First-principles data

Formula & Symmetry & Functional & Result \\
\hline
YLi₅F₈ & I-4m2, No. 119 & HSE06 & density ρ 3.249 g cm⁻³; mean NN distance 1.944 Å; lattice constant a 6.637 Å; c-axis lattice parameter 6.394 Å; average distance from the Y site to its 8 nearest neighbors 2.279 Å \\
Au₄Sn₃ & I4/mmm, No. 139 & r2SCAN & density ρ 12.18 g cm⁻³; mean NN distance 2.916 Å; lattice constant a 3.623 Å; c-axis lattice parameter 23.78 Å; average distance from the Sn site to its 10 nearest neighbors 3.195 Å \\